DFT results

DFT (r2SCAN) run on monoclinic HfO2 (space group P21/c), interstitial Co, in its lowest form at each charge (remark: the supercell may bias an open shell's anisotropy; not checked against measurements) finished: strain derivative of the defect formation energy, dE_f/dε, for biaxial tension in the (001) plane, q = +2, E_F at the VBM = -100 meV/%, strain sensitivity of the charged-state formation energy at the VBM, q = +2, uniaxial tensile stress along [100], signed per unit tensile strain = -21 meV/%
DFT (r2SCAN) run on HfZrO4 (space group Pc), Ti on Hf's site next to interstitial H, an ordered alloy, in its lowest form at each charge (remark: the supercell may bias an open shell's anisotropy; not checked against measurements) finished: strain derivative of the formation energy in charge state 0 under tensile biaxial strain in the (001) plane = 27 meV/%, dE_f/dε (uniaxial stress ∥ [100], tensile ε > 0, q = 0) = 9 meV/%
hybrid DFT (HSE06) run on alpha-Al2O3 (space group R-3c), Co on Al's site, in its lowest form at each charge (remark: the supercell may bias an open shell's anisotropy; not checked against measurements) finished: strain derivative of the defect formation energy, dE_f/dε, for biaxial tension in the (001) plane, q = -1, E_F at the VBM = -242 meV/%, strain sensitivity of the charged-state formation energy at the VBM, q = -1, uniaxial tensile stress along [100], signed per unit tensile strain = -85 meV/%
DD-r2SCAN run on monoclinic InGaZnO₄ (IGZO) (space group P2/m), nearest-neighbor Fᵢ–Sn(Ga) pair, ordered cation arrangement, most stable geometry at each charge q (remark: the supercell may bias an open shell's anisotropy; not checked against measurements) finished: strain derivative of the defect formation energy, dE_f/dε, for biaxial tension in the (001) plane, q = +1, E_F at the VBM = -170 meV/%, strain sensitivity of the charged-state formation energy at the VBM, q = +1, uniaxial tensile stress along [100], signed per unit tensile strain = -58 meV/%
DFT (r2SCAN) run on β-silicon nitride (space group P6₃/m), point defect Si(N), energetically preferred configuration in each charge state (remark: the supercell may bias an open shell's anisotropy; not checked against measurements) finished: strain derivative of the defect formation energy, dE_f/dε, for biaxial tension in the (001) plane, q = +2, E_F at the VBM = -632 meV/%, rate of change of the formation energy with uniaxial-stress tensile strain along [100], q = +2, Fermi energy at the valence band edge, lowest value over orientations = -229 meV/%, formation energy change per unit tensile strain under [100] uniaxial stress, highest value over orientations, q = +2, E_F at the valence band maximum = -146 meV/%
DD-r2SCAN run on β-Ga2O3 (space group C2/m), Li on Ga's site next to N on O's site, in its lowest form at each charge (remark: the supercell may bias an open shell's anisotropy; not checked against measurements) finished: strain derivative of the defect formation energy, dE_f/dε, for biaxial tension in the (001) plane, q = +1, E_F at the VBM = -58 meV/%, strain sensitivity of the charged-state formation energy at the VBM, q = +1, uniaxial tensile stress along [100], signed per unit tensile strain = -24 meV/%
DFT (r2SCAN) run on monoclinic zirconia (space group P2₁/c), point defect Mn(Zr), energetically preferred configuration in each charge state (remark: the supercell may bias an open shell's anisotropy; not checked against measurements) finished: strain derivative of the defect formation energy, dE_f/dε, for biaxial tension in the (001) plane, q = -2, E_F at the VBM = -96 meV/%, strain sensitivity of the charged-state formation energy at the VBM, q = -2, uniaxial tensile stress along [100], signed per unit tensile strain = -90 meV/%
DFT (r2SCAN) run on argutite (germanium dioxide), point defect Zn(Ge), energetically preferred configuration in each charge state (remark: the supercell may bias an open shell's anisotropy; not checked against measurements) finished: strain derivative of the defect formation energy, dE_f/dε, for biaxial tension in the (001) plane, q = -1, E_F at the VBM = -130 meV/%, strain sensitivity of the charged-state formation energy at the VBM, q = -1, uniaxial tensile stress along [100], signed per unit tensile strain = -34 meV/%
DD-r2SCAN run on alpha-quartz SiO2 (space group P3221), C on O's site next to interstitial H, in its lowest form at each charge (remark: the supercell may bias an open shell's anisotropy; not checked against measurements) finished: strain derivative of the formation energy in charge state 0 under tensile biaxial strain in the (001) plane = -47 meV/%, lowest slope of formation energy vs. tensile strain among defect orientations, uniaxial stress along [100], charge 0 = -45 meV/%, dE_f/dε for uniaxial stress ∥ [100] (ε > 0 in tension, q = 0, max. over orientations) = -4 meV/%
hybrid DFT (HSE06) run on cubic MgO (magnesium oxide) (space group Fm3̄m), point defect Fe(Mg), energetically preferred configuration in each charge state (remark: the supercell may bias an open shell's anisotropy; not checked against measurements) finished: strain derivative of the defect formation energy, dE_f/dε, for biaxial tension in the (001) plane, q = +1, E_F at the VBM = -7 meV/%, strain sensitivity of the charged-state formation energy at the VBM, q = +1, uniaxial tensile stress along [110], signed per unit tensile strain = -3 meV/%